DFT results

Compound; Case; Theory; Remark; r(Al···H) of the scissile bond in the transition structure [Å]; Absolute value of the transition-state imaginary frequency, frozen slab [cm⁻¹]; Bader charge on the adsorbate in the transition state (net) [e]; ZPE correction to Ea,fwd [eV]
the reaction AlH(CH3)2* → Al(CH3)2* + H* on Al/Rh-terminated RhAl(110) precovered with 5.9 Cl per nm²; 1.01 nm² cell; rev-vdW-DF2; the layer rearranges into a higher form than its reference, and a lower one may exist; 2.79; 24; 0.77; -0.05
reaction AlH(CH3)2* → Al(CH3)2* + H* on Al-terminated γ-TiAl(110) precovered with 7.3 I per nm²; periodic surface cell of 1.37 square nanometres; rev-vdW-DF2; "the layer has a lower arrangement that the search missed; the surface itself rearranges; counts from the reactant's rearranged layer; the search may have missed a lower arrangement of the layer; may include a further rebuilding of the surface; the barrier may be too low, as DFT didn't follow the whole path"; 2.06; 25; -0.01; -0.02